Formula  Symmetry  Method  Result
LiMgPb2  P4/mmm  DFT (r2SCAN)  Pb 6s PDOS at E_F (states/eV/Pb atom) 0.054; Pb 6p PDOS at E_F (states/eV/Pb atom) 0.53
monoclinic NiPd2Sb4  C2/m  DFT (r2SCAN)  Ni 3d PDOS at E_F (states/eV/Ni atom) 0.44; Pd 4d PDOS at E_F (states/eV/Pd atom) 0.18; Sb 5s PDOS at E_F (states/eV/Sb atom) 0.058; Sb 5p PDOS at E_F (states/eV/Sb atom) 0.41
hexagonal Ba3WN3  P6_3/m  r2SCAN+rVV10  Ba 5d PDOS at E_F (states/eV/Ba atom) 0.23; W 5d PDOS at E_F (states/eV/W atom) 0.040; N 2p PDOS at E_F (states/eV/N atom) 0.013
orthorhombic Sc3PdC4  Immm  DFT (r2SCAN)  Sc 3d PDOS at E_F (states/eV/Sc atom) 0.35; Pd 4d PDOS at E_F (states/eV/Pd atom) 0.26; C 2p PDOS at E_F (states/eV/C atom) 0.15